Computed values

## [Sb(HO2)3(OH)3]⁻ anion in water, octahedral, singlet, ligand bound by 3 O, protonated at O ×3; ligand, in any protonation state: peroxide
B3LYP-D4/C-PCM with no outer waters results
shortest bond length from Sb to the ligand's O: 2.058 Å
longest bond length from Sb to the ligand's O: 2.078 Å
shortest bond length from Sb to hydroxide: 1.994 Å
longest bond length from Sb to hydroxide: 2.040 Å